Task: estimate the r²SCAN result for Mo-site Al at the symmetric tilt grain boundary with (112) boundary plane and [1-10] tilt axis in C11b MoSi2 (areal solute density 1/0.82 nm⁻²) (remark: not checked against measurements).
Answer: segregation energy from a substitutional site in bulk MoSi2 (negative if bound) (most stable site) -1.52 eV